Calculated properties

When Zn4Pt4Th3 in Immm is calculated with r²SCAN+rVV10, the elongation ratio of the Wulff shape is 1.01, the flatness of the minimum-surface-energy crystal shape is 1.072, the surface area fraction of the dominant form on the equilibrium crystal shape is 32 %, the Wulff-shape surface energy Σγ_hkl A_hkl/ΣA_hkl is 1.57 J/m2, the formation energy E_f of 5 nm NPs is -0.706 eV atom⁻¹ and the degree of sphericity of the equilibrium crystal habit is 0.96.

When Nb2Ba3O7 in I4/mmm is calculated with r²SCAN+rVV10, the atomic volume is 15 Å3/atom.